Computed values

## GaInO4Zn (P2/m), Rh(Ga) defect, ordered-cation model, N↑ − N↓ equivalent to 0 μB at q = +2 and 1 μB at q = +1
HSE06 results
remark: from an extrapolated curve; such barriers missed their lab check, and real ones can be far lower
electron capture barrier E_b (classical, CCD, initial charge state q = +2): 0.28 eV